Computed values

compound; space group; method; formation energy [eV/atom]; observed
Ba3Zr2S7; P42/mnm; B3LYP; -2.17; -
Nb2CAs MAX phase; P63/mmc; DFT (PBE); -0.67; -
spinel-type zinc potassium cyanide; -; MS2; -0.12; formation enthalpy -100 kJ/mol, or -0.09422 eV/atom (298 K)
Nd3Ga3Ge2O10S3; P-62c; vdW-DF3-opt2; -2.27; -